* Ca3HfPd4 [P4/mmm]: r²SCAN K0 75 GPa
* MgNa2Se2 [Ibam, no. 72]: r2SCAN+rVV10 K0 29 GPa
* ZrCrFe [Amm2]: r²SCAN K0 103 GPa
* C8H8N2S [P-1, no. 2]: r2SCAN+rVV10 K0 12 GPa
* Au2BaSbAs [P21/m, no. 11]: r2SCAN+rVV10 K0 78 GPa
* MoTaSi [P-62m, no. 189]: r²SCAN K0 244 GPa
* Al7Au2Y3 [R-3m, no. 166]: r²SCAN K0 99 GPa
* La6ZnIn5 [Cmmm]: r²SCAN K0 50 GPa
* Al6Ga12Mg [R-3, no. 148]: r²SCAN K0 66 GPa
* ScHf2NbC4 [P2/m]: r²SCAN K0 241 GPa
* Y5RhSe4 [I4/mmm]: r²SCAN K0 80 GPa
* Co2GeF8 [P-1, no. 2]: r2SCAN+U K0 79 GPa
* ZnRh3La3 [Cmcm, no. 63]: r²SCAN K0 86 GPa
* ZnPt2Ca [R-3m, no. 166]: r²SCAN K0 133 GPa
* CuRuNi6 [P4/mmm, no. 123]: r²SCAN K0 212 GPa
* SnZnCu2Se4 [I-42m, no. 121]: r²SCAN K0 64 GPa